DFT results

With DFT-PBEsol, we obtain for LuScO4 in Cm a theoretical density of 7.034 g/cm3, a mean NN distance of 1.906 Å, a unit cell dimension a of 6.649 Å, a lattice constant b of 3.468 Å, a length of lattice vector c of 5.843 Å and a β angle of the conventional unit cell of 95.75 deg.
Calculations on HfNiSi in I4/mmm with DFT-r2SCAN yield a theoretical density of 10.04 g/cm3, a mean NN distance of 2.472 Å, a unit cell dimension a of 3.699 Å, a length of lattice vector c of 12.83 Å and a mean distance between the hafnium site and the 9 closest atoms of 2.786 Å.